Sr₂Ag₂Ge (C2/c), (010) facet, 8.9 Å thick layer by SOGGA → work function 2.83 eV
SnSi₃CGe₃ (Pmm2), N_C, 1-in-4 replacement by DFT-r2SCAN → substitutional energy -1.52 eV
PbSnPo₂ (R3̄m), (101̄0) facet, 8.0 Å thick layer by DFT-r2SCAN → surface energy 0.27 J/m2
Ti3RuZn2 (P4/mmm) by DFT-PBEsol → lowest q = 0 optical phonon frequency ν_opt (minus sign if imaginary) 115.3 cm⁻¹
LaRhGa (P4/nmm), (100) facet, 6.4 Å thick layer by HSE12s → work function 3.02 eV
HfZr₂TiN₄ (P3m1), (112̄0) facet, 4.6 Å thick layer by r²SCAN+SOC → mean density of states in a window of roughly ±0.2 eV centred on E_F 0.607 states/eV per atom
AuSnSb (P3m1), Sn_Au⁰, 27-atom simulation cell, with respect to the elemental phases by DFT-r2SCAN → E_form 0.54 eV
rock-salt SnSe (Fm-3m), (001) surface, 14.9 Å film by MS1 → surface energy 0.19 J/m2
LiAg2PSe4 (I-42m) by DFT-r2SCAN → effective mass of electrons 0.21 m_0
Ti3Ir2NiGa3 (P-62m) by MACE-MPA-0 (machine-learned potential) → formation energy per atom -0.74 eV/atom
RbLiO (Pnma), As_O, 1-in-8 replacement by SCAN+rVV10 → calculated largest gap near E_F 1.283 eV, calculated energy separation between the highest filled and lowest empty states 0.384 eV
NbPd₄ (I4/m), (100) facet, 6.2 Å thick layer by DFT-r2SCAN → calculated E_g 0.00 eV
SnAt₂ (P6₃mc), nanosheet, 1L nanosheet by DFT-r2SCAN → electron affinity (EA) 3.71 eV
Bi₂O₃ (Pbcn), (010) facet, 10.4 Å thick layer by HISS → ionization energy 5.88 eV
La₂Sb (P4/nmm), (101) facet, 8.2 Å thick layer by DFT-r2SCAN → work function 2.34 eV
Ba₄Zn₃Ge (Pmm2), Sn_Ge, 1-in-4 replacement by DFT-PBEsol → mean density of states in a window of roughly ±0.4 eV centred on E_F 0.875 states/eV per atom
ordered Ge₀.₁₈₇₅Si₀.₈₁₂₅ (Pmm2), Si_Ge⁰ (site 3 of 3), Ge-rich environment, 32 atoms per supercell by DFT-PBEsol → E_form -0.04 eV
ordered Hf₀.₂Ti₀.₈C (I4/m) by MACE-MPA-0 (machine-learned potential) → bulk modulus B 252 GPa
Ba5B4O10F2 (C2/c), Si substituting for B (site 2 of 2), 1 in 8 by v2-sregTM → net spin magnetisation per cell 1.04 μ_B, largest atomic spin magnetic moment 0.180 μ_B
InBi (P4/nmm), Te_Bi, 1-in-16 replacement by OFR2 (remark: doubtful: it includes the strain energy of another functional's geometry) → substitutional energy -0.53 eV
SnPt4Se10 (P-3m1) by rVV10 → mean density of states in a window of roughly ±0.4 eV centred on E_F 0.267 states/eV per atom, isotropic shear modulus μ (Hill approximation) 24.96 GPa, VRH Young's modulus 64.06 GPa, elastic modulus C11 141.3 GPa, elastic modulus C12 50.52 GPa, elastic modulus C13 31.00 GPa
Nb₂GaC MAX phase (P6₃/mmc), (112̄0) facet, 7.8 Å thick layer by rev-vdW-DF2 → work function 3.88 eV
MgZr₃C₂ (P6₃/mmc), N_C, 1-in-12 replacement by MACE-MPA-0 (machine-learned potential) → substitutional energy -1.64 eV
Zr₄CoPd (P4/mcc), (101) facet, 8.3 Å thick layer by DFT-r2SCAN → mean density of states in a window of roughly ±0.2 eV centred on E_F 1.038 states/eV per atom